First-principles data

crystal & symmetry & case & method & remark & largest spin moment on one atom [μB] & lab value \\
\hline
CuCr$_2$Se$_4$ & I4$_1$/amd, tetragonal & - & HSE & - & 3.164 & CuCr2Se4 (spinel, Fd-3m): ordered moment 2.8079 μB (for Cr, 4.2 K, B site) \\
KH3Cu2Se2O10 & C2/m & neutral H vacancy (2-fold site), 36-atom cell & r2SCAN+D3(BJ) & - & 0.811 & - \\
cotunnite-type MnF2 & Pnma & (010) surface, 10.5 Å film & r2SCAN+rVV10 & not the ground state & 4.429 & - \\
AmOBr & P4/nmm & - & HISS & - & 5.385 & - \\